Computed values

Compound & Space group & Functional & Remark & Result \\
\hline
Heusler TaRu$_{2}$Al & Fm$\bar{3}$m & r²SCAN+SOC & - & DOS within ~0.2 eV of E$_{F}$ 0.018 states/eV per atom \\
TiVB4 & Immm & optB88-vdW & doubtful: it includes the strain energy of another functional's geometry & heat of formation -0.9 eV atom⁻¹ \\